Simulation summary

[CCSD(T)//ωB97X-D3(BJ)] gaseous SiHCl2I, name: dichloroiodosilane (remark: not checked against measurements): adiabatic electron affinity (EA_a) = 0.88 eV, anion VDE = 2.53 eV
[harmonic transition-state theory on r²SCAN+rVV10//rev-vdW-DF2] O2 dissociation (O2* → 2 O*) on Ru(10-15) with 5.9 preadsorbed C2H5 per nm², lateral cell area: 1.35 nm² (remark: the same calculation in rev-vdW-DF2 missed its lab check on clean surfaces' barriers; it may split as it lands; the layer has a lower arrangement that the search missed; the layer rearranges into a higher form than its reference, and a lower one may exist; the search may have missed a lower arrangement of the layer): log10 of the forward rate constant in s⁻¹ at 200 °C = 12.0, log10 of the forward rate constant in s⁻¹ at 300 °C = 12.2, log10 of the forward rate constant in s⁻¹ at 400 °C = 12.4
[B2GP-PLYP-D3(BJ)//ωB97X-D3(BJ)] the gas-phase dissociative ionization e⁻ + AuMe(PF3) → AuMe + PF3⁺ + 2 e⁻ (remark: not checked against measurements): thermodynamic threshold energy at 0 K = 12.75 eV
[r²SCAN-D4/SMD//B3LYP-D4] aqueous Hf(OH)3-OHf(OH)3 + HF2⁻ reaction (Hf–O cleavage, HfO2 cluster model), with 2 extra explicit water molecules and 1 M etchant, route where the new group first attaches to the metal (remark: this method missed its lab check; includes the metal's uptake of water; the metal may hold too few waters; forms with a further bridge, which can be much lower, were left out): G(reactant complex) − G(separated reactants) at 25 °C = -41.7 kJ mol⁻¹, Gibbs free energy of the first transition state (Hf-F bond formation) relative to the separated reactants at 25 °C = -26.3 kJ mol⁻¹, relative free energy ΔG of IM1 at 25 °C (bond still intact, new ligand other than water at the metal centre, separated reactants taken as zero) = -102.7 kJ mol⁻¹, Gibbs energy ΔG of transition state 2 (transfer of hydrogen) relative to the infinitely separated reactants at 25 °C = -87.0 kJ mol⁻¹, ΔG(IM2) relative to isolated reactants (bond unbroken, new metal-bound group other than H₂O, T = 25 °C) = -105.6 kJ mol⁻¹, relative Gibbs energy of the third transition state (Hf-F bond formation, 25 °C, separated reactants = 0) = -88.1 kJ mol⁻¹
[r²SCAN + harmonic transition-state theory] regular Si-O bond near the interface of SiO2 on Si(001), 0.7 Å into the amorphous SiO2 from interface 1, total charge 0, reaction: among the atoms of Si-O + H2O, a step that breaks O-H and forms Si-O and O-H (remark: one path at one site in one model; a more direct path may be much lower; the reactants have a lower arrangement; only H's modes are counted; no tunnelling; not checked against measurements): deuterium kinetic isotope effect (k_H/k_D) on the forward rate constant at 125 °C = 3.5, deuterium kinetic isotope effect (k_H/k_D) on the forward rate constant at 400 °C = 2.3
[harmonic transition-state theory on rev-vdW-DF2] reaction NH3* + F* → NH2* + HF* on Si-terminated CoSi2(111) (remark: this method missed its lab check on barriers; a lower minimum lies just before the saddle): log10 of the forward rate coefficient in s⁻¹ per surface site at 200 °C, for unit coverages of the reactants = 0.4, log10 of the forward rate coefficient in s⁻¹ per surface site at 300 °C, for unit coverages of the reactants = 2.6, log10 of the forward rate coefficient in s⁻¹ per surface site at 400 °C, for unit coverages of the reactants = 4.1
[rev-vdW-DF2] CH3C(CH2)NH* dissociation to CH3C(CH2)N* + H* at the (111) surface of copper (remark: this method missed its lab check): activation barrier relative to the adsorbed reactant = 1.65 eV
[r²SCAN] 4H-SiC, silicon self-interstitial, 4H polytype, charge -2, on the Si site with 4 C at 1.88 to 1.89 Å, atom: C with 4 Si at 1.78 to 1.92 Å, 1.9 Å from the defect (remark: leaves out electrons in basins with no nucleus): C Bader charge q (ground state) = -2.80 e, defect-induced change in the Bader charge on carbon = -0.07 e
[r²SCAN+rVV10] Ru(EtCp)2 adsorbed on bare θ-TaN(0001), ending in Ta, molecular adsorption, coverage 1.12 nm⁻² (remark: the program warned about an electronic state; partly dissociated, with a bond stretched by over 18%; the surface is metastable, as it has a lower form; at best metastable, as a reacted form is lower in r2SCAN+rVV10): distortion energy of the surface on adsorption = 0.40 eV, adsorbate strain energy (distortion/interaction analysis) = 8.13 eV, interaction energy of adsorbate and substrate frozen in their adsorbed geometries = -12.83 eV, nonlocal vdW term of the adsorption energy = -1.49 eV
[rev-vdW-DF2] α-cristobalite SiO2(101) surface with 4.9 single silanol groups per nm², band of the O-H stretch of weakly hydrogen-bonded OH bonded to Si (the higher in wavenumber of 2 such; 2 modes per cell) at the reacting site after the step O-H* + HfCl4 → O-HfCl3* + HCl, A_cell = 1.6 nm² (remark: such values missed their lab check in r2SCAN+rVV10; the product may have lower forms): intensity-weighted band center in the harmonic approximation = 3644 1/cm
[r²SCAN ΔSCF on r²SCAN+rVV10 geometries] hydroxylated monoclinic HfO2(-111) surface (2.3 terminal OH/nm², 2.3 bridging OH/nm²), C atom (bonded to 2 H and 2 C; one of 2 alike) of intact adsorbed trimethyl(pyrrolidino)silane, adsorbed at a surface density of 0.76 × 10¹⁴ per cm² (remark: its lab check passed, but had no case like this): carbon 1s ionisation energy referred to the adsorbate-free surface's vacuum level after calibration against a single measured line = 290.01 eV
[rev-vdW-DF2//r²SCAN+rVV10] hydroxylated monoclinic ZrO2 (-111) surface with a bridging OH density of 4.5 nm⁻², reaction C6H11O* + H2O → C6H12O + OH* at a full inhibitor layer of 3-hexyne (bound by hexyne + H* → C6H11*; 3.0 per nm²), slab cell with a surface area of 1.33 nm² (remark: r2SCAN+rVV10 missed its lab check on layers' densities and losses; the top comes before the co-reactant splits): transition-state energy relative to the adsorbed state = 1.47 eV, transition-state energy referenced to the reactants at infinite separation = 0.37 eV
[PBE0-D3(BJ)//ωB97X-D3(BJ)] formation of the CF3⁺/As(CF3)2⁻ ion pair in electron collisions with free As(CF3)3 molecules (remark: not checked against measurements): thermodynamic threshold energy at 0 K = 9.10 eV
[ωB97M-V/C-PCM//B3LYP-D4] aqueous cleavage of the Ge-Ge bond of GeH2(GeH3)-GeH3 (a cluster model of germanium) by HO2⁻ (keeping its O-O bond), extra explicit H2O: 3, etchant: 1 mol/L, pathway: direct, no adduct (remark: this method missed its lab check): G(reactant complex) − G(separated reactants) at 25 °C = 29.4 kJ mol⁻¹, relative free energy of the post-cleavage intermediate carrying a new group on its center (25 °C, sum of isolated reactants set to zero) = 85.3 kJ mol⁻¹, Gibbs energy ΔG of transition state 2 (transfer of hydrogen) relative to the infinitely separated reactants at 25 °C = 99.4 kJ mol⁻¹, Gibbs free energy of the product complex relative to the separated reactants at 25 °C = 44.2 kJ mol⁻¹
[r²SCAN] Be2 Zr1 (space group P6/mmm) (remark: not checked against measurements; the lattice has imaginary phonons at 295 K in one or more functionals): percentage Zr s character of the projected density of states at the Fermi level = 1 %, Zr p contribution to the projected density of states at the Fermi level = 3 %, Zr d contribution to the projected density of states at the Fermi level = 72 %, percentage Be s character of the projected density of states at the Fermi level = 2 %, Be p contribution to the projected density of states at the Fermi level = 21 %
[ωB97M-V//ωB97X-D3(BJ)] gaseous GaH2I, name: dihydridoiodogallium: IE_v = 9.54 eV